Calculations on SrPt3Al2 in P6/mmm (on the lattice of LaPt3Al2) with r²SCAN yield an electronic density of states near the Fermi level (within about 0.2 eV) of 0.258 states/eV per atom, an isotropically averaged Drude plasma energy of 5.701 eV, a bare in-plane plasma frequency ωp,ab of 3.359 eV, an ωp ∥ c of 8.656 eV, a bulk resistivity × MFP, directional mean of 15.17 10⁻¹⁶ Ω m² and a basal-plane ρλ of 33.73 10⁻¹⁶ Ω m².
With GGA-PBEsol, we obtain for RhTa in Cmcm (remark: without LO-TO splitting) a highest-frequency Γ mode without LO–TO splitting of 227 cm-1.
Calculations on ordered Zr0.5Ti0.5Co3Al2 in I4/mmm with r²SCAN yield a mean atomic volume of 13 Å^3/atom.
Calculations on Ga2Hf3Ru in P4/mmm with r²SCAN yield an electronic density of states near the Fermi level (within about 0.2 eV) of 0.658 states/eV per atom, an isotropically averaged Drude plasma energy of 3.885 eV, a bare in-plane plasma frequency ωp,ab of 4.052 eV, an ωp ∥ c of 3.526 eV, a bulk resistivity × MFP, directional mean of 14.08 10⁻¹⁶ Ω m² and a basal-plane ρλ of 12.89 10⁻¹⁶ Ω m².
With r²SCAN, we obtain for In4P4SZn in R3m (remark: without LO-TO splitting) a highest-frequency Γ mode without LO–TO splitting of 359 cm-1.
With vdW-DF3-opt2, we obtain for Ni3Ti5 in P4/mmm a mean atomic volume of 14 Å^3/atom.
Calculations on Ag2Cl3Rb in Immm with GAM yield a formation energy from the elements of -1.1 eV/atom.
Calculations on ordered Ba0.5Sr0.5AgP0.5As0.5 in Imm2 with GGA-PBEsol yield a polycrystalline transverse sound velocity of 2.367 km s⁻¹ and a Debye temperature from elastic constants of 268.8 K.